| formula | symmetry | system | method | remark | result |
|---|---|---|---|---|---|
| HCHO* → HCO* + H* on Ir(111) already carrying 2.9 × 10¹⁴ PF3/cm² | - | surface cell area 1.03 nm² | rev-vdW-DF2 | this method missed its lab check on clean surfaces' barriers; the saddle is mainly another motion than the bond's breaking; the clean surface's value is doubtful | coverage-induced shift of the transition-state energy from its clean-surface value, both relative to the gas phase -0.04 eV |
| bare TiN (100) substrate | - | O atom (bonded to C, and to Ti of the surface; one of 2 alike) of intact adsorbed RuCpEt(CO)2, surface coverage 0.86 nm⁻² | PBEsol ΔSCF on r²SCAN+rVV10 geometries | not checked against measurements | core-level O 1s binding-energy shift (relative to O bonded to C in gaseous RuCpEt(CO)2, after adding the adsorbate-free surface's work function) -3.76 eV |
| monoclinic HfO2 | P21/c | F on O's site next to Si on Hf's site, charge 0, spin 1/2, on the O site with 3 Hf at a mean 2.08 Å, about C1 symmetry, nucleus: O with 1 Si at 1.68 Å and 2 Hf at 2.10 to 2.18 Å, 1.68 Å from the atom with the most spin | DFT-HSE06 | - | local p-channel spin population (PAW-sphere projection) 0.035 electrons |
| freestanding corundum-type Al2O3 (α phase, R-3c) nanosheet with (0001) faces and a thickness of 7 cation layers | - | surface-doped with 1 Ga for Al per 78 Å² cell (outermost cation layer), 2×2, clean, cell for indices 4.8 × 4.8 × 13.0 Å | r²SCAN on r²SCAN+rVV10 geometries | the same calculation in r2SCAN+rVV10 missed its lab check | E_seg(Ga) vs. slab center, negative means segregation is favored -0.549 eV per Ga |